compound & symmetry & method & result \\
\hline
Na₂TlPuBr₆ & R3, No. 146 & r2SCAN+rVV10 & E_f -1.65 eV per atom \\
LiCuPtO4 & Imma & r2SCAN+U & electron spin polarisation at ε_F 100 % \\
Pb₃Mn₅V₂O₁₆ & P3̄m1, No. 164 & r2SCAN+U & electron effective mass m* 1.40 m_0 \\
BaReCl6 & R-3 & r2SCAN+rVV10 & V/N 27.7 Å3/atom \\